First-principles data

## AgY2Ge2 (space group #127), +1% biaxial strain parallel to (100)
DFT (PBE) results
strain energy: 1.729 meV atom⁻¹
average in-plane stress (σxx + σyy)/2 (tensile > 0): 1.378 GPa

## PtCu4 (space group #166), +1.5% biaxial strain parallel to (0001)
WC results
remark: doubtful
strain energy: 6.484 meV atom⁻¹

## ordered InAl0.5Ga0.5O3 (space group #146), -2% biaxial strain parallel to (0001)
SevenNet-0 (machine-learned potential) results
strain energy: 10.31 meV atom⁻¹
average in-plane stress (σxx + σyy)/2 (tensile > 0): -7.591 GPa

## Mg2ZnO3 (space group #164), under uniaxial strain of -1% in the [0001] direction
SevenNet-0 (machine-learned potential) results
strain energy: 0.718 meV atom⁻¹
uniaxial tensile stress (negative in compression): -2.333 GPa

## ordered Na0.5Li0.5Ta0.5Nb0.5O3 (space group #146), +2% biaxial strain in (10-10), no Poisson relaxation
PET-OMAD-S (machine-learned potential) results
strain energy: 7.403 meV atom⁻¹
average in-plane stress (σxx + σyy)/2 (tensile > 0): 4.806 GPa

## ZrTiO4 (space group Cmmm), +0.5% biaxial strain in the (001) plane
rigid-ion Morse (force field) results
strain energy: 0.831 meV atom⁻¹
average in-plane stress (σxx + σyy)/2 (tensile > 0): 2.276 GPa

## CdZnW2O8 (space group P2), -2% biaxial strain in the (001) plane
DFT (PBEsol) results
strain energy: 6.649 meV atom⁻¹
average in-plane stress (σxx + σyy)/2 (tensile > 0): -4.414 GPa

## layered lithium niobite, -1% biaxial strain parallel to (0001)
MACE-MPA-0 (machine-learned potential) results
strain energy: 3.128 meV atom⁻¹
average in-plane stress (σxx + σyy)/2 (tensile > 0): -4.969 GPa

## BaPbSr2Hf4O12 (space group #139), +1% biaxial strain in (001), no Poisson relaxation
DFT (r2SCAN) results
strain energy: 3.548 meV atom⁻¹
average in-plane stress (σxx + σyy)/2 (tensile > 0): 4.260 GPa

## hexagonal boron nitride, under uniaxial strain of +2% in the [11-20] direction
GFN1-xTB (tight binding) results
strain energy: 8.577 meV atom⁻¹
uniaxial tensile stress (negative in compression): 14.79 GPa

## ordered Mo0.25W0.75S0.5Se1.5, 2D form, biaxial in-plane strain ε = +2%
Stillinger-Weber (force field) results
strain energy: 10.86 meV atom⁻¹
mean in-plane stress (σxx + σyy)/2 (negative in compression): 2.724 N/m

## In6P5As (space group C222), +2.4% biaxial strain in the (001) plane
SevenNet-0 (machine-learned potential) results
strain energy: 8.051 meV atom⁻¹
average in-plane stress (σxx + σyy)/2 (tensile > 0): 1.909 GPa

## ordered NiGe0.5Si0.5 (space group #26), under uniaxial strain of +1% in the [001] direction
MACE-MPA-0 (machine-learned potential) results
strain energy: 0.492 meV atom⁻¹
uniaxial tensile stress (negative in compression): 1.225 GPa

## MgZn5O6 (space group P3m1), +3% biaxial strain in the (10-10) plane, other dimensions held
rigid-ion Morse (force field) results
strain energy: 18.59 meV atom⁻¹
average in-plane stress (σxx + σyy)/2 (tensile > 0): 7.936 GPa

## ordered Mg0.5Cd0.5Cl2, 2D form, biaxial in-plane strain ε = +0.75%
DFT (PBEsol) results
strain energy: 0.331 meV atom⁻¹
mean in-plane stress (σxx + σyy)/2 (negative in compression): 0.323 N/m

## ZrNbMn (space group Imma), +1.6% uniaxial strain along [001]
SevenNet-0 (machine-learned potential) results
remark: doubtful: it relaxed to a cell whose proportions differ from the given one's by over 8%
strain energy: 0.548 meV atom⁻¹
uniaxial tensile stress (negative in compression): 0.610 GPa

## HfMoN2 (space group #164), -1% biaxial strain parallel to (11-20)
PET-MAD-S 1.6 (machine-learned potential) results
strain energy: 3.957 meV atom⁻¹
average in-plane stress (σxx + σyy)/2 (tensile > 0): -5.575 GPa

## CoCuGeSi (space group #6), under uniaxial strain of +0.8% in the [010] direction
MACE-MPA-0 (machine-learned potential) results
strain energy: 0.123 meV atom⁻¹
uniaxial tensile stress (negative in compression): 0.383 GPa

## ordered Zr0.25Ti0.75O2 (space group #115), -3.6% biaxial strain parallel to (110)
rigid-ion Morse (force field) results
strain energy: 28.77 meV atom⁻¹
average in-plane stress (σxx + σyy)/2 (tensile > 0): -10.79 GPa

## Co3NiSi4 (space group #146), -3% biaxial strain parallel to (0001)
DFT (PBE) results
remark: doubtful
strain energy: 26.40 meV atom⁻¹

## 3C-germanium carbide, under uniaxial strain of +2.4% in the [111] direction
HSE06+D3(BJ)-ATM results
remark: doubtful: it includes the strain energy of another functional's geometry
strain energy: 22.61 meV atom⁻¹

## Ta3S2 (space group #39), +3% biaxial strain in (100), no Poisson relaxation
DFT (PBE) results
strain energy: 24.08 meV atom⁻¹
average in-plane stress (σxx + σyy)/2 (tensile > 0): 6.057 GPa

## ScInGa2O6 (space group #146), +1.5% biaxial strain parallel to (0001)
DFT (PBEsol) results
strain energy: 5.244 meV atom⁻¹
average in-plane stress (σxx + σyy)/2 (tensile > 0): 5.582 GPa

## ScInO3 (space group #155), under uniaxial strain of -0.5% in the [1-100] direction
SevenNet-l3i5 (machine-learned potential) results
strain energy: 0.175 meV atom⁻¹
uniaxial tensile stress (negative in compression): -0.885 GPa